clean Mo(110), surface Mo atom (bonded to H and 10 Mo; level with the adsorbate-free surface's top heavy atom; one of 3 alike) beside the adsorbed product of the step aniline → NHPh* + H* (aniline dissociates at a bond to H), surface coverage 0.89 nm⁻² | r2SCAN+rVV10 (remark: the product may have lower forms) | Mo–H bond length: 1.94 Å | smallest bond length d(Mo–Mo): 2.60 Å | longest Mo–Mo bond: 3.14 Å
free-standing (111) slab of cubic (Fm-3m) ZrO2 with 3 cation layers, bare slab, symmetry preserved | r2SCAN+rVV10 (remark: not checked against measurements) | energy of the parent bulk crystal relative to the bulk monoclinic (P21/c) phase: 138.1 meV per cation